Calculated properties

near-interface N_O with added H in a-SiO2/a-InGaZnO4 (model 2) (6.4 Å into the a-InGaZnO4 from interface 1) was studied in r²SCAN (remark: one site in one model; one charge is only metastable; the glass itself may hold the carrier; the defect moves or rebonds away from this site; includes a wider rearrangement of the stack; an unsure charge correction; its depth differs with its charge; the same calculation in HSE06 missed its lab check), where its thermodynamic charge-state transition energy (+5/+4) measured from the valence band top of amorphous InGaZnO4 equals 1.58 eV.